Calculated properties

We ran SevenNet-l3i5+D3(BJ) (machine-learned potential) on BaGeAs2O8 (space group C2/m) (+1% biaxial strain in the (001) plane, other dimensions held) and found that its energy relative to the unstrained cell is 1.674 meV/atom and its mean in-plane stress, positive in tension is 1.842 GPa.

We ran PET-MAD-S 1.6 (machine-learned potential) on Mg3ZnO4 (space group Cmmm) (+3.6% biaxial strain in the (001) plane, other dimensions held) and found that its energy relative to the unstrained cell is 28.07 meV/atom and its mean in-plane stress, positive in tension is 12.30 GPa.

We ran r2SCAN on Mn$_2$CoAl (space group F$\bar{4}$3m, No. 216) (-1.5% (110) biaxial strain) and found that its energy relative to the unstrained cell is 6.143 meV/atom and its mean in-plane stress, positive in tension is -5.247 GPa.

We ran r2SCAN on Ag$_2$ZnSiS$_4$ (space group Pmn2$_1$, No. 31) (+1% (001) biaxial strain) and found that its energy relative to the unstrained cell is 1.407 meV/atom and its mean in-plane stress, positive in tension is 1.077 GPa.

We ran PBEsol on ScZn$_2$SbO$_6$ (space group R3, No. 146) (under uniaxial strain of +1.2% in the [0001] direction) and found that its energy relative to the unstrained cell is 0.938 meV/atom and its uniaxial stress, positive in tension is 2.275 GPa.

When β-NaS (space group P63/mmc) (+3% biaxial strain in the (0001) plane) is calculated with PBEsol, the energy relative to the unstrained cell is 7.397 meV/atom and the mean in-plane stress, positive in tension is 2.013 GPa.

When Mg$_2$SeTe (space group P4/mmm, No. 123) (shear strain of +3.38% between the [100] and [001] directions) is calculated with PBEsol, the energy relative to the unstrained cell is 2.836 meV/atom and the shear stress is 1.164 GPa.

We ran PET-MAD-S 1.6+D3(BJ) (machine-learned potential) on zirconium oxide (space group P4$_2$/nmc, No. 137) (under uniaxial strain of -2% in the [001] direction) and found that its energy relative to the unstrained cell is 4.285 meV/atom and its uniaxial stress, positive in tension is -6.332 GPa.

When WCo (space group Pmma, No. 51) (+0.75% (001) biaxial strain) is calculated with PET-MAD-S 1.6 (machine-learned potential), the energy relative to the unstrained cell is 2.280 meV/atom and the mean in-plane stress, positive in tension is 3.745 GPa.

We ran PBEsol on chalcopyrite CGSe (space group I$\bar{4}$2d, No. 122) (+0.5% (100) biaxial strain) and found that its energy relative to the unstrained cell is 0.282 meV/atom and its mean in-plane stress, positive in tension is 0.420 GPa.

When Cd3Hg2Se5 (space group I-4m2) (+2% uniaxial strain along [100]) is calculated with PBEsol, the energy relative to the unstrained cell is 1.458 meV/atom and the uniaxial stress, positive in tension is 0.834 GPa.

We ran r2SCAN on LaYCu$_2$S$_4$ (space group P$\bar{3}$m1, No. 164) (+0.75% (11$\bar{2}$0) biaxial strain) and found that its energy relative to the unstrained cell is 1.099 meV/atom and its mean in-plane stress, positive in tension is 0.852 GPa.

We ran PET-OMat-S (machine-learned potential) on full-Heusler ScCo$_2$Sn (+1.5% (001) biaxial strain) and found that its energy relative to the unstrained cell is 4.828 meV/atom and its mean in-plane stress, positive in tension is 3.379 GPa.

We ran PBEsol on Na$_2$GeBr$_2$Cl$_2$ (space group Cmmm, No. 65) (under uniaxial strain of +2% in the [010] direction) and found that its energy relative to the unstrained cell is 0.977 meV/atom and its uniaxial stress, positive in tension is 0.575 GPa.

When MgCu2SiSe4 (space group Pmn21) (-1.2% uniaxial strain along [010]) is calculated with PBEsol, the energy relative to the unstrained cell is 0.628 meV/atom and the uniaxial stress, positive in tension is -0.775 GPa.

When Sn$_2$PbSi (space group P$\bar{6}$m2, No. 187) (under uniaxial strain of -3% in the [0001] direction) is calculated with HSE06, the energy relative to the unstrained cell is 8.725 meV/atom and the uniaxial stress, positive in tension is -2.880 GPa.